First-principles data

At the DFT-r2SCAN level, lithium iridium oxide (Li$_4$IrO$_5$) (#2) shows a calculated least direct gap of 0.95 eV and a calculated band gap with spin-orbit coupling of 0.75 eV.